rev-vdW-DF2 gives the reaction MoO2(C2H5)I* + H* → MoO2I* + C2H6* on Mo(110) (remark: this method missed its lab check; only an estimate, as no saddle converged) an activation energy relative to the separately adsorbed reactants of 0.92 eV.
optB88-vdW//rev-vdW-DF2 predicts that the CH$_{3}$C(CH)CC(CH)CH$_{3}$ + O → CH$_{3}$C(C)CC(CH)CH$_{3}$ + OH reaction with all species adsorbed on Ru(10$\bar{1}$1) (remark: the same calculation in rev-vdW-DF2 missed its lab check; close to its periodic image, so may depend on the cell's size) has an activation energy relative to the separately adsorbed reactants of 1.31 eV.
RPBE//rev-vdW-DF2 predicts that c-[CH(O)CHCHCHCH]* + O* → c-[CCHCH(O)CHCH]* + OH* on Ir(211) (remark: a much lower path may exist) has an activation energy relative to the separately adsorbed reactants of 2.51 eV.
rev-vdW-DF2 gives the reaction Rh(EtCp)(cod)* + O* → Rh(cyclo[CH2CH2CHCHCH2CHCHCH])(EtCp)* + OH* on Rh(211) (cod: 1,5-cyclooctadiene) (remark: this method missed its lab check) an activation energy relative to the separately adsorbed reactants of 1.55 eV.
rev-vdW-DF2 gives the elementary step SiH$_{4}$(ads) + Cl(ads) → SiH$_{3}$(ads) + HCl(ads) on the Si-terminated (111) surface of NiSi$_{2}$ (remark: this method missed its lab check; only an estimate, as no saddle converged) an activation energy relative to the separately adsorbed reactants of 1.29 eV.
rev-vdW-DF2 predicts that the RuCl2(CO)3* + H* -> RuCl(CO)3* + HCl* step on the Al-terminated RuAl(100) slab (remark: this method missed its lab check; only an estimate, as no saddle converged) has an activation energy relative to the separately adsorbed reactants of 1.83 eV.